- Sr8GaGe2 (space group C2/m): r2SCAN field gradient Vzz (Ga) 4.57 ×10²¹ V/m², field gradient's asymmetry (Ga) 0.72, quadrupole coupling size (Ga) 18.9 MHz, highest NQR line (Ga) 10.2 MHz, field gradient Vzz (Ge) 1.89 ×10²¹ V/m², field gradient's asymmetry (Ge) 0.60
- Tl2AgPdF6 (thallium silver palladium fluoride) (space group I4/m, tetragonal): r2SCAN electrons per atom (filled shells, Pd 4d) 8.1, band centre from the Fermi level (filled shells, Pd 4d) -3.14 eV, electrons per atom (filled shells, F 2p) 5.6, band centre from the Fermi level (filled shells, F 2p) -4.64 eV
- LaNiIrGe2 (space group I-4m2): r2SCAN quadrupole coupling size (Ni) 16.1 MHz, highest NQR line (Ni) 8.05 MHz, field gradient Vzz (Ge) 7.31 ×10²¹ V/m², field gradient's asymmetry (Ge) 0.80, quadrupole coupling size (Ge) 34.6 MHz, highest NQR line (Ge) 5.46 MHz
- C24H23NO5S (space group P1, triclinic): r2SCAN+rVV10 shifted to the HSE06 gap refractive index at long wavelengths 1.78, electronic permittivity 3.15, refractive index at 589 nm 1.83, birefringence at long wavelengths 0.303, birefringence at 589 nm 0.362, Abbe number 16
- MnSnTe4 (manganese tin telluride) (space group P2/m, monoclinic): HSE06 calculated band gap 0.00 eV
- Ag3Bi2SnSe6 (space group C2/m): r2SCAN interband ε2 (3 eV) 27, interband ε2 (5 eV) 4.4
- GaSiPS (space group P3m1, trigonal): r2SCAN+rVV10 shifted to the HSE06 gap refractive index at long wavelengths 2.73, electronic permittivity 7.44, refractive index at 589 nm 2.94, birefringence at long wavelengths 0.174, birefringence at 589 nm 0.182, onset of direct absorption at 1 per μm 2.80 eV
- Ca8Pt2Ge (calcium platinum germanide) (space group Cm, monoclinic): r2SCAN nearest neighbours (Ca–Pt) 2.92 Å, nearest neighbours (Ca–Ge) 3.12 Å
- Hf6Ga2As (hafnium gallium arsenide) (space group P-62m, hexagonal): r2SCAN calculated band gap 0.00 eV
- Hf-Au-Zn compound HfAuZn (space group P-62m, hexagonal): r2SCAN permittivity at 633 nm (ε1) 5.5, permittivity at 633 nm (ε2) 31
- Ca2AlGeAs (space group P2_1/m, monoclinic): r2SCAN shifted to the HSE06 gap calculated onset above band gap 0.55 eV, onset of direct absorption at 10 per μm 1.82 eV, direct absorption at 589 nm 20 per μm, efficiency of an ideal solar cell 0.5 μm thick by direct absorption 4.6 %
- Mo2MnB2 (molybdenum manganese boride) (space group P4/mbm, tetragonal): r2SCAN log moment slope with log volume 1.62, hydrostatic bulk modulus 274 GPa